optB88-vdW run on PdPt2NiSi4 (space group Pm), +1.5% shear strain between [001] and [100] finished: average DOS within approximately ±0.2 eV of the Fermi level = 0.282 states/eV per atom
GGA-PBEsol run on LaTe (space group Fm-3m), on the lattice of LaSe finished: average DOS within approximately ±0.2 eV of the Fermi level = 0.471 states/eV per atom, average Fermi velocity = 9.575 10⁵ m/s
GGA-PBE run on RuNiAl3 (space group I4mm) finished: average DOS within approximately ±0.2 eV of the Fermi level = 0.318 states/eV per atom, Hill shear modulus = 84.93 GPa, Young's modulus E in the Hill approximation = 216.2 GPa, elastic stiffness coefficient c11 = 248.2 GPa, elastic stiffness coefficient c12 = 128.8 GPa, elastic stiffness coefficient c13 = 104.3 GPa
PBE+SOC run on TiLi2Al (space group Fm-3m) finished: average DOS within approximately ±0.2 eV of the Fermi level = 0.573 states/eV per atom, average Fermi velocity = 3.368 10⁵ m/s
GGA-PBEsol run on AgGaTe2 (space group R-3m) finished: average DOS within approximately ±0.2 eV of the Fermi level = 0.516 states/eV per atom, average Fermi velocity = 7.270 10⁵ m/s, polarization-averaged intraband plasma energy = 5.928 eV, Drude plasma frequency for light polarized in the basal plane = 6.052 eV, unscreened plasma frequency along c = 5.673 eV, ⟨ρλ⟩ (orientational average) = 11.21 10⁻¹⁶ Ω m²
GGA-PBE run on RhPt2Al (space group P3m1), at 10 GPa finished: average DOS within approximately ±0.2 eV of the Fermi level = 0.767 states/eV per atom, average Fermi velocity = 4.473 10⁵ m/s
GGA-PBE run on TiW (space group Cmmm), -1% biaxial strain in the (001) plane finished: average DOS within approximately ±0.2 eV of the Fermi level = 1.421 states/eV per atom, average Fermi velocity = 3.997 10⁵ m/s, strain-induced change in total energy = 3.082 meV/atom, mean in-plane stress (negative in compression) = -3.146 GPa
MS2 run on Ag4AsH (space group R-3m), on the lattice of Ag4AsF finished: average DOS within approximately ±0.2 eV of the Fermi level = 0.360 states/eV per atom